Calculated properties

crystal; space group; system; method; volume [Å³/atom]
Sn₃S; Pmm2; -; PET-OMAD-S (machine-learned potential); 26
TlPbGeO₃F; P6̄m2; pressurized to 5 GPa; r²SCAN; 18
BaSrLi₂S₂F₂; P4mm; -; r²SCAN; 19
Sn₃PtS₇Te; R3m; ε_[0001] = +1%, uniaxial; HSE; 24